Computed values

layered hexagonal (held flat) Al0.75Sc0.25N with Zn on 4.17% of the cation sites and Zr on 4.17% of the cation sites, stress-free, one quasi-random Al32Sc12Zr2Zn2N48 cell | r2SCAN meta-GGA (remark: the same calculation in HSE06 missed its lab check) | calculated bandgap energy (counting any defect levels): 2.12 eV
zinc blende AlN co-doped with 16.7% Zn and 16.7% Ge on the cation sites, zero external stress, random alloy modelled by one Al₃₂Zn₈Ge₈N₄₈ SQS | HSE06 on r²SCAN+rVV10 geometries (remark: this method missed its lab check) | calculated bandgap energy (counting any defect levels): 3.62 eV
monoclinic ZrO₂, space group P21/c, with Ge on 3.12% and Ti on 3.12% of cation sites, zero external stress, random alloy modelled by one Zr₃₀GeTiO₆₄ SQS | HSE06 on r²SCAN+rVV10 geometries (remark: not checked against measurements) | calculated bandgap energy (counting any defect levels): 4.71 eV
P21/c Hf₀.₅Zr₀.₅O₂ co-doped with 6.25% Al and 3.12% Ti on the cation sublattice, charge-compensated by vacancies on 1.56% of O sites, zero external stress, random alloy modelled by one Zr₁₅Hf₁₄Al₂TiO₆₃ SQS | HSE06 hybrid DFT (remark: not checked against measurements) | calculated bandgap energy (counting any defect levels): 5.10 eV
tetragonal (P42/nmc) Hf0.75Zr0.25O2 with Sr on 6.25% of the cation sites and compensating vacancies on 3.12% of the O sites, stress-free, one quasi-random Hf23Zr7Sr2O62 cell | HSE06 on r²SCAN+rVV10 geometries (remark: not checked against measurements; the tetragonal cell is distorted, and is tetragonal only on average) | calculated bandgap energy (counting any defect levels): 5.64 eV
Mg-substituted polar orthorhombic HfO₂ with Mg on 3.12% of cation sites, having compensating vacancies on 1.56% and uncompensated vacancies on 1.56% of its O sites, zero external stress, random alloy modelled by one Hf₃₁MgO₆₂ SQS | HSE06 on r²SCAN+rVV10 geometries (remark: not checked against measurements) | calculated bandgap energy (counting any defect levels): 2.71 eV
Sr-Hf co-doped wurtzite GaN with 12.5% Sr and 12.5% Hf on the cation sites, zero external stress, random alloy modelled by one Ga₃₆Sr₆Hf₆N₄₈ SQS | HSE06 on r²SCAN+rVV10 geometries (remark: this method missed its lab check) | calculated bandgap energy (counting any defect levels): 1.97 eV
zinc blende AlN co-doped with 2.08% Li and 4.17% Ti on the cation sites, zero external stress, random alloy modelled by one Al₄₅Ti₂LiN₄₈ SQS | r2SCAN meta-GGA (remark: the same calculation in HSE06 missed its lab check) | calculated bandgap energy (counting any defect levels): 1.86 eV